Formula; Symmetry; System; Theory; Remark; Effective mass of electrons [m_e]
triclinic Mg3ZnGa2P2N8; P1, no. 1; -; r2SCAN; -; 0.32
trigonal Mg3Cd2ZnSe6; P3m1, no. 156; -; HSE06; -; 0.17
trigonal Ge3Cl2Br4; P-3m1, no. 164; -; rev-vdW-DF2; -; 0.42
triclinic C17H15NO4; P1, no. 1; +1% biaxial strain in the (001) plane; r2SCAN+D3(BJ); -; 4.24
rhombohedral NaFeO3; R-3, no. 148; -; PBEsol; doubtful; 4.00
rhombohedral KBa2O6I; R-3, no. 148; +0.8% uniaxial strain along [11-20]; PBEsol; -; 0.61
monoclinic AgLiWO4; C2, no. 5; C2 order; PBEsol; doubtful: the gap is so narrow that the bands may be inverted; 2.62
TeO3; P-421c; at 2 GPa; r2SCAN+D3(BJ); -; 0.35
monoclinic C10H10O2S2; C2/c, no. 15; -0.75% biaxial strain in the (010) plane; r2SCAN+rVV10; -; 2.35
monoclinic C4Se6; P2_1/c, no. 14; at 4 GPa; r2SCAN+D3(BJ); doubtful; 1.20
Sn4Se3Te; -; 2D sheet, +1.5% biaxial strain in its plane; HSE12s; -; 0.17
NaFeSb2O6; R3; -; r2SCAN; "not the ground state; doubtful: two programs disagree under PBEsol"; 1.25
2H-ScCuO2; P6_3/mmc, no. 194; +1.5% uniaxial strain along [0001]; r2SCAN; -; 1.09
tetragonal lithium barium orthosilicate; I-42m, no. 121; +2% biaxial strain in the (100) plane, other dimensions held; HSE06; -; 0.50
Al2TiO5; Pnnm; +3% biaxial strain in the (010) plane; WC; -; 2.09
triclinic In5AlAs2P4; P1, no. 1; +1% biaxial strain in the (010) plane; r2SCAN; -; 0.08
monoclinic SnGe4SiN8; Pm, no. 6; -; mBJ; -; 0.32
hexagonal PtSSe; P6_3mc, no. 186; -; SCAN; -; 0.26
trigonal GeP2O6F2; P-3, no. 147; -; r2SCAN+D3(BJ); -; 0.76
rhombohedral KBe2BO3F2; R32, no. 155; -; SCAN; -; 0.58
C2Cl6Zn; P21/c; at 2 GPa; r2SCAN+D3(BJ); -; 1.15
triclinic C16H11ClO; P1, no. 1; -; rVV10; doubtful; 6.23
Sr2LaTaO6; C2/m; -3% biaxial strain in the (001) plane; PBEsol; -; 0.72
tetragonal LaVO4; I41/amd; +1% uniaxial strain along [100]; TPSS; -; 1.25